First-principles data

TM predicts that a (100) slab of Mo2MgSi2 in P4/mbm (slab thickness = 13.2 Å) (remark: doubtful: it includes the strain energy of another functional's geometry) has a surface formation energy of 2.8 J/m2. PET-OMAD-S (machine-learned potential) gives the (100) surface of TiPd7 in I4/mmm (9.7 Å film) a surface formation energy of 1.9 J/m2. rev-vdW-DF2 predicts that a (100) slab of Ir2LaB2C in I4/mmm (slab thickness = 9.6 Å) (remark: doubtful: it includes the strain energy of another functional's geometry) has a surface formation energy of 2.3 J/m2. DFT (LDA) predicts that a (11-20) slab of KGeO6I in P312 (slab thickness = 5.0 Å) (remark: doubtful: it includes the strain energy of another functional's geometry) has a surface formation energy of 1.0 J/m2. MACE-MPA-0 (machine-learned potential) predicts that a (110) slab of GaMnB in Cmmm (slab thickness = 11.1 Å) has a surface formation energy of 2.1 J/m2. DFT-r2SCAN predicts that a (001) slab of Mo5Nb6Ge in Immm (slab thickness = 6.8 Å) has a surface formation energy of 3.0 J/m2. DFT-HSE06 gives the (100) surface of HfNbPd in P4/nmm (8.5 Å film) (remark: doubtful: it includes the strain energy of another functional's geometry) a surface formation energy of 2.2 J/m2. r2SCAN+rVV10 gives a (111) slab of CrV in Fd-3m (slab thickness = 13.3 Å) a surface formation energy of 3.8 J/m2. DFT-HSE06 predicts that a (001) slab of orthorhombic antiperovskite Ba3SiO (slab thickness = 7.4 Å) has a surface formation energy of 0.4 J/m2. DFT-r2SCAN predicts that a (11-20) slab of Nb2CN in P63/mmc (slab thickness = 7.8 Å) has a surface formation energy of 2.5 J/m2. r2SCAN+SOC gives a (100) slab of CuBaPS4 in I-4 (slab thickness = 13.5 Å) (remark: doubtful: it includes the strain energy of another functional's geometry) a surface formation energy of 0.1 J/m2. DFT-PBEsol predicts that a (100) slab of PtRb2Te2 in Immm (slab thickness = 8.0 Å) has a surface formation energy of 0.7 J/m2. AM05 predicts that a (10-10) slab of AlCrTaC in P63mc (slab thickness = 12.9 Å) (remark: doubtful: it includes the strain energy of another functional's geometry) has a surface formation energy of 3.4 J/m2. DFT-HSE06 predicts that a (010) slab of Ga5InMg6 in C2/m (slab thickness = 12.9 Å) (remark: doubtful: it includes the strain energy of another functional's geometry) has a surface formation energy of 0.7 J/m2. PET-MAD-S 1.6 (machine-learned potential) predicts that a (010) slab of TaAs2 in C2/m (slab thickness = 6.7 Å) has a surface formation energy of 1.8 J/m2. DFT-PBEsol predicts that a (010) slab of Tl2KBr3 in Immm (slab thickness = 13.1 Å) has a surface formation energy of 0.1 J/m2. DFT-PBEsol predicts that a (100) slab of ZnHgMgS3 in Imm2 (slab thickness = 7.9 Å) has a surface formation energy of 0.4 J/m2. rev-vdW-DF2 predicts that a (110) slab of MgCaSrP2 in Cmc21 (slab thickness = 8.2 Å) (remark: doubtful: it includes the strain energy of another functional's geometry) has a surface formation energy of 1.2 J/m2. PET-OMat-S (machine-learned potential) gives a (11-20) slab of ordered Zr0.5Ti1.5CS in P3m1 (slab thickness = 6.5 Å) a surface formation energy of 2.1 J/m2. DFT-PBEsol gives the (010) surface of Zr2TiN in Immm (8.1 Å film) a surface formation energy of 2.0 J/m2. DFT-HSE06 predicts that a (110) slab of Al5Rh4Ti in P4/mmm (slab thickness = 8.3 Å) (remark: doubtful: it includes the strain energy of another functional's geometry) has a surface formation energy of 2.0 J/m2. r2SCAN+SOC predicts that a (110) slab of Cu2Ag3 in P4/mmm (slab thickness = 8.0 Å) (remark: doubtful: it includes the strain energy of another functional's geometry) has a surface formation energy of 1.2 J/m2. DFT-HSE06 gives a (001) slab of MnRbO4 in Pnma (slab thickness = 11.4 Å) a surface formation energy of 0.1 J/m2. DFT-r2SCAN gives a (101) slab of AlRh5Ti4 in P4/mmm (slab thickness = 11.5 Å) a surface formation energy of 2.4 J/m2.